compound  space group  functional  computed bandgap [eV]
trigonal InCuAg4  P3m1, No. 156  HSE06  0.00